Q: What does PBEsol give for tetragonal ZrAl₂Si [I4/mmm]?
A: The second-order elastic constant C13 is 47.42 GPa, the second-order elastic constant C33 is 218.6 GPa, the second-order elastic constant C44 is 72.59 GPa, the Poisson's ratio (Hill) is 0.222, the longitudinal wave speed cL in a polycrystal is 7.213 km/s and the polycrystalline transverse sound velocity is 4.314 km/s.